Computed values

Ba23HgSb8(BO3)8 (11-20) [P3m1] by r2SCAN -> VBM depth below vacuum 2.36 eV
NaBeP (0001) [P6_3/mmc] by r2SCAN+rVV10 -> VBM depth below vacuum 1.74 eV